At the r2SCAN level, the (013) surface of YCu6Au6 (space group Immm) shows a surface energy of 1.2 J/m².
At the r2SCAN level, Pb₁₆PtZr₁₆O₄₇(110) (space group P1, #1) (remark: may be polar) shows a surface energy of 0.9 J/m².
At the r2SCAN level, MgNbO₃(0001) (space group P3̄c1, #165) (remark: may be polar) shows a surface energy of 1.4 J/m².
According to r2SCAN, the (114) surface of La2Si3 (space group Imm2) has a surface energy of 0.8 J/m².
At the r2SCAN level, Li₂Ta₅Os₃Ir₃Al₂Sn₃(100) (space group C2, #5) shows a surface energy of 2.2 J/m².
At the r2SCAN level, the (10-13) surface of Ga2ZrSe2S2 (space group P3m1) shows a surface energy of 0.6 J/m².
According to r2SCAN, the (112) surface of Ba4Zn4Ge19 (space group I-42m) has a surface energy of 0.8 J/m².
At the r²SCAN+rVV10 level, RaNbO₃(101̄2) (space group P6₃/mmc, #194) (remark: may be polar) shows a surface energy of 1.3 J/m².
According to r2SCAN, the (101) surface of SrBeF4 (space group I41/a) has a surface energy of 0.7 J/m².
At the r2SCAN level, TaSi₂P₂SeS(100) (space group Pnma, #62) (terminated at a different atomic plane) shows a surface energy of 0.0 J/m².
At the r2SCAN level, ZrSe₂(111) (space group Fd3̄m, #227) shows a surface energy of 0.6 J/m².
At the r2SCAN level, Sc₃Ni₂Si₃(041) (space group Cmcm, #63) (without spin polarization) shows a surface energy of 1.6 J/m².
According to r²SCAN+rVV10, AcCuBi₂(105) (space group I4/mmm, #139) has a surface energy of 0.8 J/m².
According to r2SCAN, the (211) surface of Cu3In5Sb2S6 (space group I-43m) has a surface energy of 0.5 J/m².
According to r2SCAN, TaW₂Mo(111) (space group C2/m, #12) has a surface energy of 3.6 J/m².
At the r²SCAN+rVV10 level, GdBi₇In₈S₂₄(010) (space group Cm, #8) shows a surface energy of 0.6 J/m².